DFT results

[GGA-PBE] TiTa3NbC5 (Imm2), +1.5% uniaxial strain along [001]: DOS near EF (about ±0.2 eV) = 0.316 states/eV per atom, strain energy = 3.624 meV/atom, σ_uniaxial (tensile > 0) = 7.074 GPa
[GGA-PBEsol] HfLiTeSe (R3m), at 8 GPa: DOS near EF (about ±0.2 eV) = 0.376 states/eV per atom, mean Fermi speed = 5.555 10⁵ m/s
[GGA-PBEsol] AgAl (P-6m2): DOS near EF (about ±0.2 eV) = 0.240 states/eV per atom, mean Fermi speed = 9.953 10⁵ m/s, Drude plasma energy ħω_p averaged over directions = 6.778 eV, ħω_p,ab = 6.728 eV, unscreened plasma frequency along c = 6.878 eV, orientation-averaged ρλ product = 12.46 10⁻¹⁶ Ω m²
[r²SCAN] MnP-type CrP (Pnma): DOS near EF (about ±0.2 eV) = 0.725 states/eV per atom, arithmetic mean of the Voigt and Reuss shear moduli = 147.2 GPa, E_VRH = 356.6 GPa
[GGA-PBEsol] Hf3ZrC4 (Cmmm), -1.5% uniaxial strain along [100]: DOS near EF (about ±0.2 eV) = 0.142 states/eV per atom, strain energy = 3.715 meV/atom, σ_uniaxial (tensile > 0) = -6.497 GPa
[LAK] HfVO4 (R-3m): DOS near EF (about ±0.2 eV) = 0.449 states/eV per atom, spin polarization around the Fermi energy = 100 %, largest local spin magnetic moment μ_spin = 1.141 Bohr magnetons
[GGA-PBE] LaRh2As2 (P4/nmm), +1.5% biaxial strain in the (001) plane, other dimensions held: DOS near EF (about ±0.2 eV) = 0.766 states/eV per atom, strain energy = 7.220 meV/atom, mean in-plane stress (negative in compression) = 3.837 GPa
[PBE+SOC] TiPtCuAl3 (Amm2): DOS near EF (about ±0.2 eV) = 0.474 states/eV per atom
[DFT-LDA] NbPtTe4 (P2/m), at 4.5 GPa: DOS near EF (about ±0.2 eV) = 0.643 states/eV per atom
[DFT-LDA] Pb2SbVO6 (Amm2): DOS near EF (about ±0.2 eV) = 0.309 states/eV per atom, spin polarization around the Fermi energy = 80.08 %, largest local spin magnetic moment μ_spin = 1.285 Bohr magnetons
[GGA-PBE] HfWN2 (P-6m2), +3% biaxial strain in the (0001) plane: DOS near EF (about ±0.2 eV) = 0.379 states/eV per atom, mean Fermi speed = 3.073 10⁵ m/s
[GGA-PBE] Sr2MnAlO6 (P4/mmm): DOS near EF (about ±0.2 eV) = 0.555 states/eV per atom, spin polarization around the Fermi energy = 62.51 %, largest local spin magnetic moment μ_spin = 2.038 Bohr magnetons